We ran r2SCAN+SOC on palladium incorporated on the silver sublattice (13-fold site) in Ag$_4$CuIn in #123 (1 in 16) and found that its density of states within about 0.4 eV of the Fermi level is 0.296 states/eV per atom.